Simulation summary

Compound & Symmetry & System & Theory & Remark & Surface energy σ [J/m²] & experimental value \\
\hline
Br1 Ge16 Mo1 Si31 Sn15 & #1 & (0 1 0) face & r²SCAN & may be polar & 0.93 & - \\
Ba1 Se3 Si1 & #62 & (0 1 1) face & r²SCAN & - & 0.30 & - \\
CoSc2SbI2 & P3m1 & (10-14) surface, no spin & r2SCAN+rVV10 & may be polar & 0.64 & - \\
Ra3 Se1 Si3 Sn1 & #12 & (1 1 $\bar{1}$) face & r2SCAN+rVV10 & - & 0.66 & - \\
Ga12 La4 Pd1 & #229 & (3 1 0) face & r²SCAN & - & 1.00 & - \\
Ba1 Ge1 O1 Zr2 & #129 & (0 0 1) face & r²SCAN & - & 0.15 & - \\
O2 Si1 & #167 & (01$\bar{1}$2) face & r²SCAN & - & 1.03 & O2 Si1 (phase not stated): mean surface energy 0.2577 J/m² (powder, filler surface in air, sum of dispersion and polar components, gravimetric wetting measurement) \\
Ru1 Si8 V3 & #123 & (0 0 1) face & LDA & - & 2.42 & - \\
Cs1 O6 Te1 V1 & #46 & (0 1 1) face & r²SCAN & may be polar & 1.01 & - \\
Ba2Te3Se3 & Cm & (110) surface & r²SCAN & - & 0.30 & - \\
Sr2P7Br & P213 & (210) surface & r²SCAN & - & 0.31 & - \\
Sn2SeS & R3m & (10-14) surface & r2SCAN+rVV10 & - & 0.38 & - \\
K1 Nb1 O2 & #160 & (11$\bar{2}$0) face & r²SCAN & - & 0.90 & - \\
Cu3 Mn1 P2 & #166 & (01$\bar{1}$5) face & r²SCAN & - & 0.63 & - \\
Au2 In3 & #194 & (20$\bar{2}$1) face & r²SCAN & - & 0.74 & - \\
CaPd5 & P6/mmm & (21-31) surface & r²SCAN & - & 1.45 & - \\
LiGdHg10Se4S8 & P1 & (010) surface & r2SCAN+rVV10 & - & 0.32 & - \\
Al5 C20 N4 P1 Si18 & #1 & (1 0 2) face & r²SCAN & may be polar & 3.37 & - \\
Cu1 O1 Ti3 & #63 & (1 3 0) face & r²SCAN & - & 1.86 & - \\
Hf1 Sc6 Zr2 & #38 & (1 0 0) face & GGA-PBEsol & - & 1.50 & - \\
Pt1 Zn3 & #221 & (2 2 1) face & r²SCAN & - & 1.14 & - \\
Cu2 Hf1 Te4 Zn1 & #82 & (1 1 0) face & r²SCAN & - & 0.39 & - \\
Cu5GaSi2Se8 & P1 & (010) surface & r²SCAN & may be polar & 0.40 & - \\
C14 Laves phase Mg$_{2}$Cu$_{3}$Si & - & (20$\bar{2}$3) face & r²SCAN & - & 1.44 & - \\